(110)-oriented Ra$_{2}$Si surface (Fm$\bar{3}$m, #225), 11.4-Å-thick slab by HSE12s (remark: doubtful: the gap is so narrow that the bands may be crossed or inverted) -> calculated band gap 0.1 eV
Hf$_{2}$CuAs$_{4}$ (P$\bar{4}$m2, #115), Ag substitutional on Cu, 1 out of 4 by r2SCAN meta-GGA -> N(E) within ~0.4 eV of E$_{F}$ 0.199 states/eV per atom
Hf$_{2}$ZrS$_{3}$Se$_{3}$ (P31m, #157), two-dimensional (2D) nanosheet, 1-layer-thick film by HSEsol+SOC -> electron effective mass 0.40 m_e
InTeH (P1, #1), Zr substitutional on In (site 2 of 2), 1 out of 8 by DFT-LDA (remark: doubtful: the moment doesn't fit the electron count, so bands are partly filled on this k-mesh) -> calculated maximum gap around the Fermi energy 0.565 eV, calculated electronic gap between occupied and empty levels 0.000 eV